Calculated properties

According to r²SCAN+rVV10, the band of the twist of NH2 bonded to Hf and Si (mixed with the rock of NH2 bonded to Hf and Si; the 3rd highest in wavenumber of 3 such; one mode per cell) at the reacting site after the step N-H* + HfBr4 → N-HfBr3* + HBr on β-Si3N4(0001) with 6.0 NH2 and 6.0 NH per nm² (1.5 nm² cell) (remark: not checked against measurements; the product may have lower forms; less sure, as it couples to atoms that were held) has an infrared intensity (per cell, field normal to the surface) of 6.4 km/mol.

According to RPBE//rev-vdW-DF2, the reaction Ir(C2H4)2(acac)* → Ir(C2H4)(acac)* + C2H4* on Ir(211) precovered with 2.2 B per nm² (1.82 nm² cell, acac: acetylacetonate) (remark: it may split as it lands; DFT didn't follow the whole path) has an activation barrier from the adsorbed reactant of 0.18 eV.

At the r²SCAN with a full core hole level, an O atom (neighbours Zn at 2.04 Å (which has 4 O), Zn at 2.05 Å (4 O), Zn at 2.07 Å (4 O), In at 2.07 Å (4 O); 2.31 Å from the defect) at an O vacancy (charge +2; the missing O was bonded to 2 In and 2 Zn; nearest metals In at 2.1 Å, In at 2.2 Å, Zn at 2.4 Å, Zn at 2.7 Å and Zn at 3.3 Å) in amorphous InZnO_x (In/Zn = 1/1) (1 eV broadening, energy scale calibrated to ZnO's measured peak) (remark: not checked against measurements; a learned potential made the glass) shows a peak cross-section of the O K-edge absorption (1st of 2 peaks) of 1.01 Mb and a peak cross-section of the O K-edge absorption (2nd of 2 peaks) of 0.40 Mb.

At the r2SCAN level, an O atom (bonded to 2 In and 1 Ga; 3.39 Å from the defect) at interstitial H (charge +1; as a hydroxyl; nearest metals Zn at 2.3 Å, Zn at 2.4 Å, Ga at 2.8 Å, Zn at 3.1 Å and Ga at 3.2 Å) in amorphous In-Ga-Zn oxide (In:Ga:Zn = 1:1:2) (remark: such values missed their lab check; a learned potential made the glass) shows a quadrupole coupling C_Q of ¹⁷O of 4.39 MHz and a field-gradient asymmetry η of 0.72.

According to RPBE//rev-vdW-DF2, HN(CH3)2 adsorbed on Al-terminated D023-ZrAl3(110) (remark: the same calculation in rev-vdW-DF2 missed its lab check) has an adsorption energy (negative if bound) of -0.62 eV and a formation energy (against CH4(g), NH3(g) and H2(g)) of 1.57 eV.

At the r²SCAN molecular dynamics level, the recoil ejection of N from the surface of OH/H2O (3:1) on AlN(0001), one ligand per top Al atom (kick along the outward normal to the N atom, which has 4 N-Al bonds to the surface and lies 2.87 Å below the highest atom, 1.00 nm² cell at 0 K) (remark: not checked against measurements; it passes close to another atom; from the kinematics of one elastic head-on hit from behind, so not a sputtering threshold) shows a minimum He ion energy to give the threshold recoil of 22.7 eV, a minimum Ne ion energy to give the threshold recoil of 16.2 eV, a minimum Ar ion energy to give the threshold recoil of 20.4 eV, a minimum Kr ion energy to give the threshold recoil of 31.9 eV, a minimum Xe ion energy to give the threshold recoil of 45.0 eV and a minimum electron energy to give the threshold recoil of 91.8 keV.

At the LAK on r²SCAN geometries level, a Ga atom (bonded to 4 O; 3.54 Å from the defect) at an O vacancy holding one H (charge +1; as H on metal; the missing O was bonded to 1 Ga and 3 Zn; nearest metals Zn at 1.8 Å, Zn at 1.9 Å, Zn at 2.8 Å, Ga at 3.0 Å and Zn at 3.2 Å) in amorphous GaZnO_x (Ga/Zn = 1/2) (remark: such values missed their lab check; a learned potential made the glass; includes a lasting rearrangement of the glass) shows a quadrupole coupling C_Q of ⁷¹Ga of 9.0 MHz.

According to PBEsol ΔSCF on r²SCAN+rVV10 geometries, a C atom (in C12H14Hf; bonded to H, 2 C and Hf; one of 8 alike) of the adsorbed product of the step O-H* + O-Hf(MeCp)2(OMe)* → (O)2Hf(MeCp)2* + MeOH (earlier: Hf(MeCp)2Me(OMe) binds at O-H and loses Me as CH4) on surface-hydroxylated m-HfO2(-111) (2.3 OH_t and 2.3 OH_br per nm²) (coverage 0.76 per nm²) (remark: not checked against measurements; the product may have lower forms) has a core-level C 1s binding-energy shift (relative to C bonded to H, 2 C and Hf in gaseous Hf(MeCp)2Me(OMe), a mean over 4 such atoms) of -0.18 eV.

At the PBEsol (partly with r²SCAN force constants) + T-matrix and Boltzmann transport level, zinc-site gadolinium in ZnInGaO4 (IGZO) [R3m] (ordered model, charge +1, no free-carrier scattering, 1e20 defects/cm³) (remark: the same calculation in r2SCAN missed its lab check on dopants that give free carriers; the real, disordered material conducts heat much less well) shows a mean phonon-defect scattering rate from the mass change alone (0.5 THz) of 0.012 ns⁻¹, a mean phonon-defect scattering rate from the mass change alone (1 THz) of 0.25 ns⁻¹, a mean phonon-defect scattering rate from the mass change alone (1.5 THz) of 2.2 ns⁻¹, a mean phonon-defect scattering rate from the mass change alone (2 THz) of 22 ns⁻¹, a mean phonon-defect scattering rate from the mass change alone (3 THz) of 51 ns⁻¹ and a mean phonon-defect scattering rate from the mass change alone (4 THz) of 33 ns⁻¹.

At the LAK ΔSCF on r²SCAN geometries level, a Ga atom (neighbours O at 1.83, 1.84 and 1.88 Å; H at 1.62 Å; nearest metal Ga at 3.02 Å; 1.62 Å from the defect) at an O vacancy holding one H (charge +1; as H on metal; the missing O was bonded to 1 In and 2 Ga; nearest metals Ga at 1.8 Å, In at 1.9 Å, Ga at 2.8 Å, Ga at 3.3 Å and Ga at 3.4 Å) in amorphous indium gallium zinc oxide with an atomic ratio of In:Ga:Zn = 2:3:1 (remark: not checked against measurements; a learned potential made the glass; without the cell's charged background, about 0.2 eV higher per unit of positive charge) shows a core-level Ga 2p binding-energy shift (relative to its element's mean in the defect-free film) of 0.36 eV.

According to r2SCAN, interstitial P in amorphous TiSi (relaxed from the largest voids, mean over sites) (remark: this method missed its lab check; a learned potential made the glass; other atoms move most in some hops; single hops understate the barrier to diffusion) has a barrier of the easiest single hop of 0.80 eV and a solution energy at the easiest hop's saddle (against bulk P) of 0.41 eV.

At the r2SCAN level, lanthanum diffusing by the vacancy mechanism in Pd2Si (dipalladium silicide) [P-62m] (on Pd's site, paired with a vacancy of Pd) shows a Bader charge of La (in the lowest state) of 1.60 e, a magnetic moment of La (in the lowest state) of 0 μB, a relaxation volume (in the lowest state) of 16.0 Å³, a shortest La-Pd distance (in the lowest state) of 2.90 Å and a shortest La-Si distance (in the lowest state) of 3.10 Å.

According to r2SCAN, ZnS (zinc(II) sulfide) [P63mc] (wurtzite structure, in tension along [0001], other stresses relaxed) has a stiffness of the softest long-wavelength acoustic wave (at 12.5% tensile strain) of 17.8 GPa.

At the HISS level, C on Ge's site next to N on Ge's site in diamond-cubic Ge [Fd-3m] (net spin 1 μB at charge 0 and 0 μB at charge -1) (remark: such barriers missed their lab check, and real ones can be far lower) shows a classical capture barrier from the configuration-coordinate curves (electron capture at charge 0) of 0.16 eV, a Marcus capture barrier (electron capture at charge 0) of 0.14 eV and a Marcus capture barrier (hole capture at charge -1) of 0.27 eV.

According to r2SCAN, a pair made of silicon-site boron and silicon-site beryllium in 4H-carborundum (4H polytype, charge -1, C1 symmetry, atom: the defect's Be, with 3 C as neighbours) has an on-site force constant (stiffest axis, with all other atoms held) of 14.3 eV/Å², an on-site force constant (middle axis, with all other atoms held) of 13.6 eV/Å² and an on-site force constant (softest axis, with all other atoms held) of 7.10 eV/Å².

According to ωB97X-D3(BJ), gaseous Ga(CH3CH2O)(CH3)2 has a dipole moment of 1.61 D.

According to B3LYP-D4/C-PCM, the second intermediate in the aqueous cleavage of the Si-N bond of Si(CH3)2(NH2)-NHSiH3 (a cluster model of SiCN) by HF with H3PO4 (3 further explicit waters, etchant at 1 mol/L, its parts already together, associative path; at this point: adduct) has a Si-N distance (bond to the leaving group) of 2.004 Å, a Si-F distance (new bond) of 1.676 Å and an angle between the new bond and the bond to the leaving group of 84 degrees.

At the rev-vdW-DF2 level, the band of the O-H stretch of weakly hydrogen-bonded OH bonded to Si (the higher in wavenumber of 2 such; one mode per cell) at the reacting site after the step O-SiMe3* + MoO2Cl2 → O-MoO2Cl* + SiMe3Cl (earlier: SiMe3(NMe2) binds at O-H and loses NMe2 as HNMe2) on SiO2(101) (α-cristobalite, 4.9 single silanols/nm²) (1.6 nm² cell) (remark: such values missed their lab check in r2SCAN+rVV10; the product may have lower forms) shows a harmonic wavenumber of 3626 cm-1.

At the binary-encounter-Bethe (BEB) theory on G0W0 levels//ωB97X-D3(BJ) level, gaseous VCl3(OSiMe3) (name: trichloro(trimethylsiloxo)vanadium) (remark: not checked against measurements) shows a total electron-impact ionization cross section at 70 eV of 27.5 Å², a total electron-impact ionization cross section at 100 eV of 26.7 Å², a total electron-impact ionization cross section at 200 eV of 21.2 Å², a total electron-impact ionization cross section at 500 eV of 12.4 Å² and a total electron-impact ionization cross section at 1000 eV of 7.49 Å².

According to CCSD(T)//ωB97X-D3(BJ), dissociative electron ionisation of an isolated TaFCl4 molecule into TaCl4⁺, atomic fluorine and 2 outgoing electrons (remark: not checked against measurements) has a thermochemical threshold energy at 0 K of 12.49 eV.

According to r2SCAN, a Ga atom (bonded to 5 O at 1.89 to 2.07 Å) in amorphous Ga-Zn oxide (Ga:Zn = 1:1) (defect-free, quenched sample 8) (remark: such values missed their lab check; a learned potential made the glass) has a quadrupole coupling C_Q of ⁷¹Ga of 7.3 MHz and a field-gradient asymmetry η of 0.15.

According to HSE06 on r²SCAN geometries, an O atom (bonded to 3 Ga at 1.86 to 1.92 Å) in amorphous GaZnO_x (Ga/Zn = 2/1) (defect-free, quenched sample 5) (remark: such values missed their lab check; a learned potential made the glass) has a quadrupole coupling C_Q of ¹⁷O of 5.45 MHz.

At the PBEsol (partly with r²SCAN force constants) + T-matrix level, interstitial Na in zinc-blende InP [F-43m] (charge +1) (remark: not checked against measurements; the defect's scattering is probably a little low; a charged defect's resonance can depend on the cell's size) shows a lowest resonant phonon-scattering frequency (sharp or broad, from the scattering phase shifts) of 2.2 THz.

At the transition-state theory on rev-vdW-DF2//r²SCAN+rVV10 level, the reaction (O)2AlMe* + H2O → (O)2Al(OH)* + CH4 (co-reactant's ligand exchange; following O-H* + AlMe3 → O-AlMe2* + CH4 and then O-H* + O-AlMe2* → (O)2AlMe* + CH4; the grafted Al is bonded to two O and one OH of the surface) on hydroxylated α-Al2O3(0001) surface (15.3 bridging OH nm⁻²) (1.37 nm² cell) (remark: r2SCAN+rVV10 missed its lab check on barriers) shows a log10 of the rate constant of crossing the barrier in s⁻¹ (from the adsorbed state, 300 °C) of 2.8 and a log10 of the rate constant of crossing the barrier in s⁻¹ (from the adsorbed state, 400 °C) of 4.2.